Calculations on the reaction O-H* + SiH3(NiPr2) → O-SiH3* + HNiPr2 (first ligand exchange) on α-cristobalite SiO2(101) with single silanols (one OH per surface Si) at 4.9 per nm² (cell cross-section 1.63 nm² parallel to the surface) with rev-vdW-DF2//r2SCAN+rVV10 (remark: not checked against measurements) yield an E_ads before reaction (negative = bound) of -0.75 eV, a ΔE_rxn from the separated reactants to the separated products of -0.69 eV, a ΔE_rxn from the separated reactants to the adsorbed products, prior to desorption of -1.03 eV and a desorption energy of the gaseous product of 0.34 eV. With HSE06-D3(BJ)//r2SCAN+rVV10, we obtain for the reaction SiH3(g) + Cl* → SiH3Cl(g) (abstraction by a radical) at a surface Si atom on Cl-passivated Si(111) (calculated in a cell of 1.15 square nanometers) (remark: not checked against measurements) an adsorption energy E_ads of the reactant (negative = exothermic) of -0.19 eV, a ΔE_rxn (separated reactants → separated products) of -0.53 eV, an energy of the adsorbed products relative to the separated reactants, prior to desorption of -0.91 eV and a desorption energy of the gas-phase product of 0.38 eV.